Simulation summary

According to PBEsol, CrPdAs [P6̄2m] has a D(E) averaged from about 0.4 eV below to about 0.4 eV above EF of 0.607 states/eV per atom, an electron spin polarization in an energy window around EF of 20.73 % and a largest local magnetic moment (spin contribution) of 2.647 μB. According to PBEsol, the neutral H interstitial (Hᵢ) in Be₁₂Au [I4/mmm] (52 atoms/cell) has a D(E) averaged from about 0.4 eV below to about 0.4 eV above EF of 0.224 states/eV per atom. At the optB88-vdW level, GaSiTe₄ [I4̄] shows a D(E) averaged from about 0.4 eV below to about 0.4 eV above EF of 0.631 states/eV per atom. At the PBEsol level, neutral antisite Zn on the Cu sublattice (ZnCu) (14-fold site) in TaCu₃Zn₂ [P4/mmm] (24 atoms/cell) shows a D(E) averaged from about 0.4 eV below to about 0.4 eV above EF of 0.387 states/eV per atom. According to r2SCAN+SOC, a Mg substitutional on Si (MgSi) in Ta₂Si [I4/mcm] (1-in-8 replacement) has a D(E) averaged from about 0.4 eV below to about 0.4 eV above EF of 0.525 states/eV per atom. According to HSE06, the neutral H interstitial (Hᵢ) in TiTaAl₄ [Cmcm] (36 atoms/cell) has a D(E) averaged from about 0.4 eV below to about 0.4 eV above EF of 0.343 states/eV per atom. At the r2SCAN+SOC level, a neutral missing Sb atom (VSb) (site 2 of 2) in Ba₈Sb₅Te [I4̄] (28 atoms/cell) (remark: doubtful: the average over energy may be far from the value at the Fermi level itself, and can even change the other way) shows a D(E) averaged from about 0.4 eV below to about 0.4 eV above EF of 0.106 states/eV per atom. At the BEEF-vdW level, a Li substitutional on Zn (LiZn) in Rh₄ZnGe₂ [P4/mmm] (1-in-4 replacement) shows a D(E) averaged from about 0.4 eV below to about 0.4 eV above EF of 0.395 states/eV per atom. According to BEEF-vdW, an Al substitutional on Sn (AlSn) (site 2 of 3) in La₂Ni₃IrSn₄ [C222] (1-in-12 replacement) has a D(E) averaged from about 0.4 eV below to about 0.4 eV above EF of 0.662 states/eV per atom. At the optPBE-vdW level, Sr5Mg4Zn [P4/mmm] shows a D(E) averaged from about 0.4 eV below to about 0.4 eV above EF of 0.866 states/eV per atom. According to r2SCAN, 2H-Ag has a D(E) averaged from about 0.4 eV below to about 0.4 eV above EF of 0.272 states/eV per atom. According to PBEsol, I substituting for Te (next to 3 Cu and 2 Ti) in a sheet of Cu2TiTe3 (8.33% I) has a D(E) averaged from about 0.4 eV below to about 0.4 eV above EF of 0.467 states/eV per atom.